Simulation summary

At the DFT-PBE level, KLaRu2O6 [P4/mmm, No. 123] (+1.2% uniaxial deformation along [001]) (remark: doubtful) shows a spin polarization near EF of 20.90 % and a maximum local spin moment of 0.617 μB.
According to DFT-PBEsol, ordered Hf0.5Zr0.5GeO4 [I-4, No. 82] (under biaxial strain of +1.5% in the (001) plane) has an electron band mass of 0.87 m_e.
At the DFT-PBE level, Sc2Zr2Ni4Si7 [I4/mmm] shows a lattice constant a of 12.99 angstrom and a lattice parameter c of 5.100 angstrom.
At the HSE06@PBE level, HfZrO4 [P-4m2] (-1.6% uniaxial strain along [110]) shows a theoretical minimum direct band gap of 6.339 eV.
At the DFT-PBE level, IrCuAl4 [P4/mmm, No. 123] (remark: doubtful: the k-mesh, or the interpolation on it, may be too coarse) shows a DOS within ~0.2 eV of EF of 0.414 states/eV per atom.
At the DFT-r2SCAN level, TiPtSi [Pnma, No. 62] (under biaxial strain of -0.8% in the (001) plane) shows a strain energy of 2.009 meV per atom and a mean biaxial stress (tension positive) of -2.825 GPa.
According to PET-OMat-S (machine-learned potential), R8 Si has a shear modulus (VRH average) of 55.10 GPa, an E_VRH of 133.5 GPa, an energy relative to the Cmcm phase of 80.29 meV per atom, a Hill-averaged Poisson ratio of 0.212, an empirical-model Hv of 8.320 GPa and a longitudinal sound velocity vl (polycrystalline) of 7.679 km/s. Experimentally, Si (Fd-3m) has a shear modulus of 64.1 GPa, a Young's modulus of 170 GPa (single crystal, bulk value), a Poisson's ratio of 0.28 (298 K), a Vickers hardness of 11.7 GPa (175 g load) and a longitudinal speed of sound of 9.04 km/s.
At the DFT-PBEsol level, a sheet of Re3S4Se2 shows an avg. NN distance rNN of 2.396 angstrom, a vertical distance between the top and bottom atoms of 3.446 angstrom, a lattice constant a of 3.096 angstrom, a unit cell dimension b of 16.88 angstrom and an average distance from the Re site to its 6 nearest neighbors of 2.438 angstrom.
According to DFT-PBE, ordered Zr0.5Ti0.5N [P4/mmm, No. 123] (under biaxial strain of +0.5% in the (110) plane) has a theoretical energy gap of 0.00 eV.
According to DFT-PBEsol, GeSnO3 [Pm-3m, No. 221] has a formation energy from the elements of -1.07 eV per atom.
According to PBE+D3(BJ), HfPtSe2Te2 [Pm] (-4.5% biaxial strain in the (100) plane, other dimensions held) has a DOS within ~0.2 eV of EF of 0.339 states/eV per atom, a strain energy of 42.82 meV per atom and a mean biaxial stress (tension positive) of -6.725 GPa.
At the DFT-PBE level, Ni2AuSn [P4/mmm, No. 123] shows a B0 of 147 GPa.
According to DFT-PBEsol, Au2CuIn [P3m1, No. 156] has a DOS within ~0.4 eV of EF of 0.311 states/eV per atom.
At the DFT-PBE level, ZrSi2O6 [C222] (+2.4% biaxial strain in the (001) plane) shows a cell volume per atom of 17.7 A^3/atom.
According to DFT-PBEsol, Fe3CoMn3 [Cm, No. 8] (under biaxial strain of -1% in the (100) plane) (remark: doubtful) has a lattice constant a of 7.726 angstrom, a unit cell dimension b of 3.401 angstrom, a lattice parameter c of 5.340 angstrom, a calculated density of 9.341 g/cm³, an avg. NN distance rNN of 2.381 angstrom and a shortest Mn nearest-neighbour distance of 2.372 angstrom.
According to DFT-r2SCAN, NbWAl6 [P4/mmm] (at 8 GPa) has a cell volume per atom of 14.6 A^3/atom.